Q: What does rev-vdW-DF2 give for Co(tmeda)Cl adsorbed on Al/Co-terminated CoAl(110) (tmeda: tetramethylethylenediamine) (remark: some starts fell apart, so it may be short-lived)?
A: The shortest interfacial Co–Al bond, adsorbate Co to surface Al is 2.41 Å, the d_min(Co_ads-Co_surf) is 2.47 Å, the shortest interfacial Cl–Co bond, adsorbate Cl to surface Co is 2.30 Å, the longest Co–N bond in the adsorbed species is 2.20 Å, the longest C–N bond in the adsorbed species is 1.49 Å and the C–C bond distance in the adsorbate is 1.51 Å.